Simulation summary

r2SCAN+U+rVV10 shifted to the HSE06 gap run on KUVCl6 (P-31c, no. 163) finished: static index of refraction (electronic only) = 1.70, clamped-ion dielectric permittivity ε(∞) = 2.90, real refractive index (589 nm) = 1.74, optical birefringence (λ → ∞) = 0.045, Δn at 589 nm = 0.056, Abbe coefficient = 25
r2SCAN shifted to the HSE06 gap run on Bi5CuS8 (C2, no. 5) finished: static index of refraction (electronic only) = 3.50, clamped-ion dielectric permittivity ε(∞) = 12.2, real refractive index (589 nm) = 4.43, optical birefringence (λ → ∞) = 0.278, Δn at 589 nm = 0.646, direct absorption onset at α = 1 μm⁻¹ = 1.57 eV
r2SCAN+rVV10 shifted to the HSE06 gap run on MgSb2S4 (C2/m, no. 12) finished: static index of refraction (electronic only) = 2.68, clamped-ion dielectric permittivity ε(∞) = 7.17, real refractive index (589 nm) = 2.95, optical birefringence (λ → ∞) = 0.373, Δn at 589 nm = 0.508, direct absorption onset at α = 1 μm⁻¹ = 2.49 eV
r2SCAN+rVV10 shifted to the HSE06 gap run on RbMnAuS2 (Cmme, no. 67) finished: static index of refraction (electronic only) = 2.40, clamped-ion dielectric permittivity ε(∞) = 5.74, real refractive index (589 nm) = 2.62, optical birefringence (λ → ∞) = 0.273, Δn at 589 nm = 0.502, direct absorption onset at α = 1 μm⁻¹ = 2.50 eV
r2SCAN+rVV10 shifted to the HSE06 gap run on Cs2SeBr4 (I4/mmm) finished: static index of refraction (electronic only) = 1.93, clamped-ion dielectric permittivity ε(∞) = 3.73, real refractive index (589 nm) = 2.03, optical birefringence (λ → ∞) = 0.437, Δn at 589 nm = 0.545, Abbe coefficient = 12
r2SCAN+rVV10 shifted to the HSE06 gap run on ScInTe3 (Cmc21, no. 36) finished: static index of refraction (electronic only) = 3.07, clamped-ion dielectric permittivity ε(∞) = 9.45, real refractive index (589 nm) = 3.87, optical birefringence (λ → ∞) = 0.325, Δn at 589 nm = 0.740, direct absorption onset at α = 1 μm⁻¹ = 1.69 eV
r2SCAN shifted to the HSE06 gap run on Ba2BN2Cl (R-3m, no. 166) finished: static index of refraction (electronic only) = 1.85, clamped-ion dielectric permittivity ε(∞) = 3.43, real refractive index (589 nm) = 1.90, optical birefringence (λ → ∞) = 0.076, Δn at 589 nm = 0.088, Abbe coefficient = 26
r2SCAN shifted to the HSE06 gap run on BaAl2Ti2O8 (P-3) finished: static index of refraction (electronic only) = 1.70, clamped-ion dielectric permittivity ε(∞) = 2.90, real refractive index (589 nm) = 1.73, optical birefringence (λ → ∞) = 0.035, Δn at 589 nm = 0.038, Abbe coefficient = 42
r2SCAN shifted to the HSE06 gap with spin–orbit coupling run on CsAlPo2 (C2/c, no. 15) finished: static index of refraction (electronic only) = 2.52, clamped-ion dielectric permittivity ε(∞) = 6.34, real refractive index (589 nm) = 3.03, optical birefringence (λ → ∞) = 0.210, Δn at 589 nm = 0.319, direct absorption onset at α = 1 μm⁻¹ = 2.07 eV
r2SCAN+rVV10 shifted to the HSE06 gap run on KZnAs (P63/mmc) finished: static index of refraction (electronic only) = 2.81, clamped-ion dielectric permittivity ε(∞) = 7.87, real refractive index (589 nm) = 3.05, optical birefringence (λ → ∞) = 0.856, Δn at 589 nm = 0.976, direct absorption onset at α = 1 μm⁻¹ = 1.26 eV
r2SCAN+rVV10 shifted to the HSE06 gap run on CsKCuCl4 (P21/m, no. 11) finished: static index of refraction (electronic only) = 1.70, clamped-ion dielectric permittivity ε(∞) = 2.89, real refractive index (589 nm) = 1.78, optical birefringence (λ → ∞) = 0.090, Δn at 589 nm = 0.180, direct absorption onset at α = 1 μm⁻¹ = 2.47 eV
r2SCAN+U shifted to the HSE06 gap run on Mg(VO)4(PO4)4 (P1) finished: static index of refraction (electronic only) = 1.98, clamped-ion dielectric permittivity ε(∞) = 3.93, real refractive index (589 nm) = 2.08, optical birefringence (λ → ∞) = 0.125, Δn at 589 nm = 0.140, direct absorption onset at α = 1 μm⁻¹ = 2.29 eV